DFT results

| Compound | Symmetry | System | Theory | Remark | γ_surf [J/m^2] |
|---|---|---|---|---|---|
| tetragonal NiRuSi4 (101) surface | P4/mmm, No. 123 | thickness t = 15.9 Å | PBEsol | doubtful: the cells may differ in a second way, such as a distortion that only some of them made, so their differences needn't come from the stated change | 1.3 |
| orthorhombic Sn8AuPd (010) surface | C222, No. 21 | thickness t = 17.7 Å | r²SCAN | doubtful: it includes the strain energy of another functional's geometry | 0.4 |
| B1 lead sulfide (001) surface | - | thickness t = 8.8 Å | LAK | doubtful: it includes the strain energy of another functional's geometry | 0.3 |
| orthorhombic vanadium-gallium (010) surface | Cmmm, No. 65 | thickness t = 4.2 Å | PBE | - | 1.7 |
| orthorhombic Cd3SeTe2 (010) surface | Imm2, No. 44 | thickness t = 20.2 Å | PBEsol | - | 0.3 |
| anti-CdI2-type dititanium oxide (10-10) surface | - | thickness t = 7.7 Å | PBEsol | - | 2.9 |
| orthorhombic CoFe2 (100) surface | Fmmm, No. 69 | thickness t = 4.3 Å | MEAM (force field) | - | 2.4 |
| alpha-titanium monoxide (010) surface | - | thickness t = 4.1 Å | r²SCAN | doubtful: it includes the strain energy of another functional's geometry | 1.2 |
| orthorhombic BaSbBr (010) surface | Fdd2, No. 43 | thickness t = 12.8 Å | PET-OMat-S+D3(BJ) (machine-learned potential) | - | 0.4 |
| lautite (CuAsS) | Pnma | (100) surface, 22.3 Å film | MACE-MPA-0 (machine-learned potential) | - | 0.4 |
| monoclinic hafnium oxide (001) surface | - | thickness t = 10.3 Å | PBE | doubtful: it includes the strain energy of another functional's geometry | 1.6 |
| MgZn2O3 | C2/m | (100) surface, 4.5 Å film | rigid-ion Morse (force field) | - | 2.0 |